DFT results

ZrNi3P2 (C2/m) | DFT (r2SCAN) | ε′(633 nm) 4.5 | imaginary permittivity ε″ at 633 nm 19
PtCu9Au2 (No. 123) | DFT (r2SCAN) | ε′(633 nm) -12 | imaginary permittivity ε″ at 633 nm 13
Rh7Ir3 (No. 12) | DFT (r2SCAN) | ε′(633 nm) -36 | imaginary permittivity ε″ at 633 nm 37
PaO2 (Fm-3m) | DFT (r2SCAN) | ε′(633 nm) -0.56 | imaginary permittivity ε″ at 633 nm 1.2
ruthenium diselenide (No. 12) | r2SCAN+rVV10 | ε′(633 nm) 17 | imaginary permittivity ε″ at 633 nm 16
Ni5IrZn4 (No. 123) | DFT (r2SCAN) | ε′(633 nm) -9.5 | imaginary permittivity ε″ at 633 nm 20
CaCuZnGe2 (No. 119) | DFT (r2SCAN) | ε′(633 nm) 2.0 | imaginary permittivity ε″ at 633 nm 17
La3Pt4Si4 (No. 71) | DFT (r2SCAN) | ε′(633 nm) -1.3 | imaginary permittivity ε″ at 633 nm 11
Ag3TiTe4 (No. 215) | r2SCAN+rVV10 | ε′(633 nm) 12 | imaginary permittivity ε″ at 633 nm 2.5
CaNi2As2 (No. 139) | DFT (r2SCAN) | ε′(633 nm) 1.8 | imaginary permittivity ε″ at 633 nm 15
uranium oxytelluride (No. 129) | DFT (r2SCAN) | ε′(633 nm) 10 | imaginary permittivity ε″ at 633 nm 9.8
Mn3Pd4Ge (No. 139) | DFT (r2SCAN) | ε′(633 nm) -1.1 | imaginary permittivity ε″ at 633 nm 23
Nb6RhAl (No. 200) | DFT (r2SCAN) | ε′(633 nm) -11 | imaginary permittivity ε″ at 633 nm 32
RhPtBi2 (No. 6) | DFT (r2SCAN) | ε′(633 nm) -8.6 | imaginary permittivity ε″ at 633 nm 28
fcc ruthenium metal | DFT (r2SCAN) | ε′(633 nm) -20 | imaginary permittivity ε″ at 633 nm 43
Ba3YbRu2O9 (No. 194) | DFT (r2SCAN) | ε′(633 nm) 4.9 | imaginary permittivity ε″ at 633 nm 1.9